Simulation summary

We ran harmonic transition-state theory on optB88-vdW//rev-vdW-DF2 on the reaction SiI3* → SiI2* + I* on Ru/Si-terminated CsCl-type RuSi(110) (remark: the same calculation in rev-vdW-DF2 missed its lab check on barriers) and found that its log10 of the rate constant of the forward reaction in s⁻¹ at 200 °C is 11.4, its log10 of the rate constant of the forward reaction in s⁻¹ at 300 °C is 11.6, its log10 of the rate constant of the forward reaction in s⁻¹ at 400 °C is 11.8 and its log10 kb (s⁻¹ per site, unit coverages) at 300 °C is 11.6.
We ran ωB97M-V//ωB97X-D3(BJ) on the addition reaction OsO4 + HCHO → OsO2(HCOO)(OH) in the gas phase (remark: not checked against measurements) and found that its 298 K reaction enthalpy is -194.3 kJ/mol, its Gibbs free energy of reaction at 100 °C and 1 bar is -143.7 kJ/mol, its Gibbs free energy of reaction at 200 °C and 1 bar is -129.9 kJ/mol, its Gibbs free energy of reaction at 300 °C and 1 bar is -116.2 kJ/mol and its Gibbs free energy of reaction at 400 °C and 1 bar is -102.7 kJ/mol.
We ran rev-vdW-DF2 on decomposition of adsorbed Al(CH3)F2 to adsorbed AlF2 and adsorbed CH3 on Al/Ir-terminated IrAl(110) (remark: this method missed its lab check; an earlier saddle may be higher; only an estimate, as no saddle converged) and found that its reaction barrier measured from the adsorbed reactant is 0.19 eV and its apparent activation barrier, referenced to the gas-phase reactant is -1.85 eV.
When substitutional Ni on the B site (NiB) in titanium diboride [P6/mmm, no. 191] (Δμi ≤ 0 and vacancy E_f ≥ 0 as the only bounds on the rich limits, no limits from other compounds) is calculated with r2SCAN (remark: not checked against measurements; may not be converged with the cell's size), the solution energy of Ni under Ti-rich conditions, relative to bulk Ni is 1.26 eV and the solution energy of Ni under B-rich conditions, relative to bulk Ni is 2.95 eV.
When fragmentation of a free Os(OH) molecule into Os⁺ + OH⁻ by inelastic electron scattering is calculated with PBE0-D3(BJ)//ωB97X-D3(BJ) (remark: not checked against measurements; includes a large, rough spin-orbit shift), the 0 K thermochemical threshold energy is 10.32 eV.
When the reaction Hthd → thd* + H* (by O-H scission; Hthd = 2,2,6,6-tetramethyl-3,5-heptanedione (enol)) on pristine Mo(110) (cell footprint 1.54 nm²) is calculated with r2SCAN+rVV10, the net Bader charge of the reacting Mo atom at the TS is 0.17 e, the net Bader charge of the reacting O atom at the TS is -1.08 e and the net Bader charge of the reacting H atom at the TS is 0.22 e.
We ran optB88-vdW//rev-vdW-DF2 on CH3C(CH)CHC(CH3)CH2O* → CH3C(C)CHC(CH3)CH2O* + H* on Ru(10-11) (remark: not checked against measurements) and found that its reaction energy relative to isolated adsorbed species, without coadsorbate interactions is -0.44 eV.
When the reaction GaCl3(g) + H* → GaCl2* + HCl(g) (exchange with a surface group; the two bonds swap partners) at a surface Ge atom on H-covered Ge(001)-2×1 (2.56 nm² cell) is calculated with ωB97M-V//r2SCAN+rVV10 (remark: not checked against measurements), the E_ads before reaction (negative = bound) is -0.82 eV, the ΔE_rxn from the separated reactants to the separated products is 0.00 eV, the E(adsorbed products) − E(separated reactants), before desorption is -0.39 eV and the desorption energy of the gas-phase product is 0.39 eV.
When interstitial O in amorphous In-Ga-Zn oxide (In:Ga:Zn = 3:1:1) (at a site where it rests at charge 0 as a peroxide ion, with O bonded to In at 2.16 Å, In at 2.19 Å, and O bonded to In at 2.16 Å, In at 2.19 Å, Zn at 2.48 Å) is calculated with r2SCAN (remark: a learned potential made the glass; not checked against measurements, and a related check on crystals missed; one site in one model), the (0/2-) thermodynamic transition level above the valence band edge is 0.48 eV.
We ran HSE06 on r2SCAN geometries on bismuth-doped 4H-SiC (P6_3mc) containing 3.0×10²¹ cm⁻³ of substitutional Bi_Si (6.25% of that sublattice) (dopants: neutral and periodic, site: quasi-cubic, neighbors: 4 C, lattice: undoped r2SCAN, site symmetry: 3m, SOC: off) (remark: not checked against measurements; another form is close in energy, and other methods may prefer it; the conduction band edge is ill-defined) and found that its dopant-induced shift of the lowest CBM sublevel is -1.043 eV, its fraction of conduction-band-edge spectral weight in the lowest of the split levels is 12 %, its change in energy on doping of the second-lowest level arising from the conduction band edge splitting is -0.193 eV, its spectral weight of the second-lowest CBM-derived level is 63 %, its doping-induced shift of the third-lowest sublevel of the split conduction band edge is -0.071 eV and its spectral weight of the third-lowest level into which the conduction band edge splits is 15 %.
When the aqueous cleavage of the Si-B bond of SiH2(OH)-BH3⁻ (a cluster model of boron-doped silicon) by OH⁻ (3 further explicit waters, etchant at 1 mol/L, direct path with no adduct) is calculated with ωB97M-V/SMD//B3LYP-D4 (remark: this method missed its lab check; continuum solvation is poor at so high a charge), the gas-phase electronic term ΔE‡_gas of the Gibbs energy of activation at 25 °C is 386.0 kJ/mol, the continuum solvation component of the Gibbs free energy barrier at 25 °C is -290.7 kJ/mol, the ZPE contribution to ΔG‡ at 25 °C is 7.0 kJ/mol, the ΔH‡_thermal (25 °C, excl. ZPE) is -6.2 kJ/mol and the -TΔS term in the Gibbs free energy barrier at 25 °C is 63.0 kJ/mol.
We ran rev-vdW-DF2 with HSE06 band edges on substitutional Ni on the In site (NiIn) in indium nitride (chemical potentials referenced to the elemental phases) (remark: an unsure finite-size correction; not checked against measurements) and found that its defect formation energy at mid-gap is 2.19 eV and its lowest-formation-energy charge state at midgap is 0.00 e.
We ran LAK ΔSCF on r2SCAN geometries on a Ga atom (neighbours O at 1.85, 1.91, 1.96, 1.98 and 2.00 Å; nearest metal Zn at 2.95 Å; 2.64 Å from the defect) at interstitial H (charge +1; as a hydroxyl; nearest metals Zn at 2.4 Å, In at 2.5 Å, Ga at 2.6 Å, Ga at 2.9 Å and In at 2.9 Å) in amorphous In-Ga-Zn oxide (In:Ga:Zn = 3:1:2) (remark: not checked against measurements; a learned potential made the glass; includes a lasting rearrangement of the glass; without the cell's charged background, about 0.2 eV higher per unit of positive charge) and found that its Ga 2p chemical shift in binding energy, referenced to the average of all Ga sites in the defect-free film is -0.50 eV.
When the gas-phase dissociative electron attachment e⁻ + GaMe2(nPr) → GaMe(nPr) + CH3⁻ is calculated with CCSD(T)//ωB97X-D3(BJ) (remark: not checked against measurements), the 0 K thermochemical threshold energy is 3.21 eV.
When water attack that cleaves the Ta–N bond of the oxidized tantalum nitride surface model TaO(OH)2-NHTaO(OH)2 in an aqueous medium (neat H₂O, hydrolytic route, 3 added explicit H₂O) is calculated with ωB97M-V/C-PCM//B3LYP-D4 (remark: this method missed its lab check; includes the metal's uptake of water; the metal may hold too few waters; forms with a further bridge, which can be much lower, were left out), the Gibbs free energy of association of the separated reactants into the reactant complex at 25 °C is -137.2 kJ/mol, the ΔG‡ (Ta–N cleavage, 25 °C, vs. separated reactants) is -86.2 kJ/mol and the free energy of the product complex with respect to the isolated reactants at 25 °C is -133.9 kJ/mol.
We ran r2SCAN on interstitially incorporated Ag in amorphous Ta75Si25 (initial guess: largest voids, structure relaxed, mean across sites) (remark: this method missed its lab check; a learned potential made the glass; some hops end in hardly any well; some hops don't start from their lowest state; single hops understate the barrier to diffusion) and found that its minimum migration energy for one hop is 1.10 eV and its solution energy at the saddle point of the lowest-barrier hop, relative to bulk Ag is 3.50 eV.
When a B-vacancy complex (BSi–VSi) in silicon (charge 0, spin 1/2, about Cs symmetry, nucleus: Si with 3 Si at 2.34 Å, with the most spin) is calculated with r2SCAN on HSE06 geometries (remark: the isotropic part lacks core polarization), the isotropic hyperfine constant a(²⁹Si) is -313 MHz and the anisotropic part b of the silicon-29 hyperfine interaction (where A∥ = a + 2b) is -55.2 MHz.
When an O atom (in C6H17HfN2O; bonded to H and Hf, and to Hf of the surface) of the adsorbed product of the step O-Hf(NEtMe)3* + H2O → O-Hf(NEtMe)2(OH)* + HNEtMe (earlier: Hf(NEtMe)4 binds at O-H and loses NEtMe as HNEtMe) on hydroxylated monoclinic HfO2(-111), with 2.3 terminal OH and 2.3 bridging OH per nm² (coverage 0.76 per nm²) is calculated with r2SCAN ΔSCF on r2SCAN+rVV10 geometries (remark: not checked against measurements; the product may have lower forms), the XPS chemical shift of O 1s vs. O bonded to 2 H in H2O(g) is -2.58 eV, the ΔBE_initial(O 1s) vs. O bonded to 2 H in H2O(g) is 0.66 eV and the electronic relaxation part of the oxygen 1s XPS shift, referenced to O attached to 2 H in H2O vapour is -3.24 eV.
We ran harmonic transition-state theory on r2SCAN+rVV10//rev-vdW-DF2 on the reaction Rh(C2H4)2(acac)* + H* → Rh(C2H4)2* + Hacac* on Rh(211) (Hacac: acetylacetone (enol), acac: acetylacetonate) (remark: the same calculation in rev-vdW-DF2 missed its lab check on barriers; a pose with a barely broken bond is lower; only an estimate, as no saddle converged; the slab's lower magnetic state isn't used) and found that its log10 kb (s⁻¹ per site, unit coverages) at 300 °C is -8.3.
We ran PBEsol with a finer k-mesh on r2SCAN+rVV10 geometries on a shorted capacitor of polar (Pca21) Hf0.5Zr0.5O2 (001) between RuAl(110) electrodes (6 cation planes thick, ordered alloy, CsCl-type RuAl strained to fit the film, abrupt single-domain model, polarization counted from cubic fluorite) (remark: the same calculation in HSE06 missed its lab check; the film is so thin that its interfaces distort its middle) and found that its electron Schottky barrier height with polarization pointing away from the interface is 1.38 eV, its electron barrier height for polarization directed toward the interface is 1.29 eV, its p-type Schottky barrier with polarisation pointing away from the interface is 2.66 eV and its hole SBH at the interface on the head side of the polarization vector is 2.75 eV.
When an O atom (bonded to 1 In, 1 Ga and 1 Zn; 3.56 Å from the defect) at an O vacancy (charge +2; the missing O was bonded to 1 In, 1 Ga and 1 Zn; nearest metals Zn at 2.0 Å, In at 2.3 Å, Ga at 2.5 Å, Zn at 3.1 Å and In at 3.3 Å) in a-InGaZnO4 (cooling rate 270 K/ps) is calculated with HSE06 on r2SCAN geometries (remark: such values missed their lab check; a learned potential made the glass), the oxygen-17 quadrupolar coupling C_Q is 4.83 MHz.
When substitutional C on the O site next to substitutional Ga on the Si site (CO–GaSi) in alpha-quartz silica (charge -1, spin 1, about C1 symmetry, nucleus: O with 2 Si at 1.62 to 1.63 Å, 2.75 Å from the atom with the most spin) is calculated with HSE06, the Fermi contact hyperfine coupling a_iso of ¹⁷O is -1.36 MHz, the A_dip(¹⁷O) (A∥ = A_iso + 2A_dip) is -1.66 MHz, the ¹⁷O nuclear quadrupole coupling e²Qq/h is -4.94 MHz, the nuclear quadrupole coupling asymmetry η is 0.28, the net spin within the atom's Voronoi cell is 0.024 electrons and the p contribution to the site's PAW-sphere spin magnetisation is 0.017 electrons.
We ran scalar-relativistic r2SCAN on the Co–Ta pair (neutral atoms, isolated) (lowest state found, a positive value means Ta is the positive end of the dipole) and found that its permanent dipole moment (PDM) at R = 1.3 Å is 0.69 D, its permanent dipole moment (PDM) at R = 1.4 Å is 0.84 D, its permanent dipole moment (PDM) at R = 1.5 Å is 1.05 D, its permanent dipole moment (PDM) at R = 1.6 Å is 1.25 D, its permanent dipole moment (PDM) at R = 1.8 Å is 1.51 D and its permanent dipole moment (PDM) at R = 2 Å is 1.46 D.
We ran PBE0-D3(BJ)//ωB97X-D3(BJ) on the gas-phase dissociative ionization e⁻ + CrCp → Cr⁺ + Cp + 2 e⁻ (remark: not checked against measurements) and found that its 0 K thermochemical threshold energy is 9.33 eV.
We ran harmonic transition-state theory on RPBE//rev-vdW-DF2 on the reaction Al(C2H5)(hfac)* → Al(C2H5)* + hfac* on Al-terminated θ-CuAl2(001) (hfac: hexafluoroacetylacetonate) (remark: the surface itself rearranges; no saddle was found on the path) and found that its log10 kb (s⁻¹ per site, unit coverages) at 300 °C is 7.3.
When one Ta atom on a free-standing octahedral (1T) PtSe2 monolayer missing one Se atom from its upper face (adsorption from the upper side, 47 sheet atoms per supercell) is calculated with HSE06+rVV10 on r2SCAN+rVV10 geometries, the E_HOMO vs. vacuum level on the side with the atom is -5.79 eV and the lowest unoccupied level relative to vacuum on the atom side is -4.12 eV.
We ran r2SCAN+rVV10 with HSE06 band edges on substitutional Cl on the S site (ClS) in rhombohedral molybdenum disulfide (Wyckoff 3a site, 3-fold coordinated by Mo, mean neighbour distance 2.40 Å) (remark: this method missed its lab check on levels) and found that its ZPL energy for hole capture by the 0 charge state is 0.96 eV.
When the gas-phase dissociation Ti(C5Me5)(OMe)3⁺ → Ti(OMe)3⁺ + C5Me5 is calculated with ωB97M-V//ωB97X-D3(BJ) (remark: not checked against measurements), the reaction energy for dissociation at 0 K is 2.56 eV.
When a Si dangling bond (backed by two Si and one Ge, a model of the Pb1 centre) near the interface of SiO2 layer on Si0.5Ge0.5(001) strained to match silicon in-plane (1.0 Å into the Si0.5Ge0.5 from interface 1, total charge +1, reaction: Si-H + H on an anion → bare Si + H2) is calculated with r2SCAN + harmonic transition-state theory (remark: one path at one site in one model; the reactants have a lower arrangement; a lower spin state wasn't relaxed; only H's modes are counted; no tunnelling; the same calculation in HSE06 missed its lab check), the forward kinetic isotope effect, kH/kD, at 125 °C is 2.8 and the forward kinetic isotope effect, kH/kD, at 400 °C is 1.9.
We ran PBEsol on the Ru impurity on the (111) surface of copper [Fm-3m, no. 225] (unreconstructed stepped (332) slab, type-B close-packed step edge with a triangular microfacet, terraces 11.7 Å across, 7.6 Å of step per Ru atom) (remark: not checked against measurements) and found that its energetic preference for the best step site over the best terrace site (positive for accumulation at steps) is 0.31 eV, its change in step energy per unit length on moving Ru from the terrace to the step is -41 meV/Å, its log10 of the step-to-terrace site occupancy ratio (most stable site of each, dilute Boltzmann estimate at 25 °C) is 5.2, its log10 of the step-to-terrace site occupancy ratio (most stable site of each, dilute Boltzmann estimate at 200 °C) is 3.3 and its log10 of the step-to-terrace site occupancy ratio (most stable site of each, dilute Boltzmann estimate at 400 °C) is 2.3.
We ran DD-r2SCAN on interstitial H next to interstitial H (H_i–H_i) in gallium arsenide (global-minimum configuration found for each charge state) and found that its V_rel (q = 0) is 6.1 Å³, its (dE_f/dε_∥)_min over orientations, (001) biaxial strain, tension positive, q = 0 is -40 meV/%, its maximum dE_f/dε over defect orientations for biaxial tensile strain in the (001) plane, charge state 0 is -29 meV/%, its strain derivative of the defect formation energy for uniaxial stress along [110] (tensile strain positive), charge state 0, minimum over defect orientations is -20 meV/% and its rate of change of the formation energy with uniaxial-stress tensile strain along [110], q = 0, highest value over orientations is -14 meV/%.
We ran r2SCAN-D4//ωB97X-D3(BJ) on gaseous GaH3(SMe2) (name: (dimethyl sulfide)trihydridogallium) (remark: not checked against measurements; the ion is at best metastable) and found that its anion VDE (anion is a weakly bound complex of fragments) is 1.33 eV.